We ran HSE06 on Sr2Se3 (space group I41md) (at 4 GPa) and found that its calculated minimum direct band gap is 1.136 eV.